Calculated properties

formula & system & theory & remark & result \\
\hline
RuAl(110)/3C-SiC(111) CSL heterointerface (Si-terminated SiC) with interstitial O & one solute atom per 1.64 nm², matched at 13:20 surface cells, rotated by 16.1°, SiC strained by 0.8% and -1.3% & r2SCAN & not checked against measurements; an idealized interface, with no sites tried inside the SiC; includes a transfer of charge that parted faces wouldn't have & surface segregation energy of an interstitial solute from bulk RuAl onto the SiC fracture surface (< 0 when bound) -3.01 eV \\
interstitial H at the coincidence interface of RuAl(110) with N-terminated TiN(111) & one solute atom per 1.64 nm², matched at 13:21 surface cells, rotated by 11.3°, TiN strained by 1.7% and -1.2% & r2SCAN & not checked against measurements; an idealized interface, with no sites tried inside the TiN; the host has moments that may be an artifact & free-surface segregation energy from an interstitial site in bulk RuAl (negative if bound), solute on the RuAl fracture surface -1.11 eV \\